VPtSe2Te2 (space group P2/m) by r2SCAN+rVV10 (remark: doubtful: it includes the strain energy of another functional's geometry) → ΔHf -0.46 eV/atom
YPaO4 (space group I4_1/amd), +1.5% equibiaxial strain in (001) by GGA-PBEsol → calculated electronic band gap 2.81 eV
Hf2ZrTiN4 (space group Cmmm) by DFT-LDA → average DOS within approximately ±0.2 eV of the Fermi level 0.351 states/eV per atom
β-Ga2O3 (space group C2/m), +2% equibiaxial strain in (100) by PET-OMAD-S (machine-learned potential) → E(ε) − E(0) 5.810 meV/atom, average of the two in-plane principal stresses (tension taken as positive) 4.375 GPa
Ga3NSb2 (space group Immm) by r2SCAN+rVV10 (remark: doubtful: it includes the strain energy of another functional's geometry) → ΔHf 0.09 eV/atom
SnSi5C6 (space group P3m1) by GFN1-xTB (tight binding) (remark: without LO-TO splitting) → highest optical phonon frequency at Γ 866 cm-1
RuCuAl2 (space group Amm2), -2% equibiaxial strain in (001) by GGA-PBEsol → first-shell Cu bond distance (max.) 3.111 angstrom, out-of-plane strain ε⊥ for the (001) orientation 2.641 %
ordered CaI0.25Br1.75 (space group Cm) by TPSS → me* 0.75 m_0
ordered Cd0.5Zn0.5S (space group R3m), +1.12% [11-20]/[1-100] shear strain by GGA-PBE (remark: doubtful: the differences between the cells may be largely numerical noise or rounding) → me* 0.14 m_0
SrMn4O9 (space group Pmmn) by PBE+U → a 3.775 angstrom, unit-cell parameter b 14.02 angstrom, c 6.163 angstrom
ordered Si0.5Ge0.5 (space group P6_3mc), -1.5% equibiaxial strain in (0001) by GW (G0W0@PBE) → calculated electronic band gap 0.71 eV; vs experiment: Si0.5Ge0.5 (alloy, amorphous): optical gap 1.45 eV (film, hydrogenated a-Si,Ge:H, about 50 at.% Ge, glow discharge, Tauc plot)
ordered Hf0.5Zr0.5N (space group P4/mmm) by GGA-PBE (remark: without LO-TO splitting) → highest optical phonon frequency at Γ 492 cm-1